According to PBEsol ΔSCF on r2SCAN+rVV10 geometries, a C atom (bonded to 3 H and Al) of intact adsorbed AlHMe2 on clean Si(100)-p(2×2) with buckled dimers (adsorption density 0.85 nm⁻²) (remark: its lab check passed, but had no case like this; at best metastable, as a reacted form is lower) has a BE(C 1s) relative to E_vac of the surface prior to adsorption (single-line experimental calibration) of 289.08 eV.

According to RPBE ΔSCF on r2SCAN+rVV10 geometries, a C atom (bonded to 3 H and N; one of 2 alike) of gaseous 1-dimethylamino-2-propanol (Hdmap) (isolated gas-phase molecule) has a binding energy E_b of the carbon 1s level with respect to the vacuum level on a scale anchored to one measured peak of 291.36 eV and a C 1s BE shift from C with 4 bonded H neighbors in CH₄ vapor of 0.52 eV.